Calculated properties

When Ti6TlSnC2 in Fm-3m, no. 225 is calculated with RPA@r2SCAN, the E_mix (ref. Ti3SnC and Ti3TlC, both Pm-3m) is -8.221 meV atom⁻¹.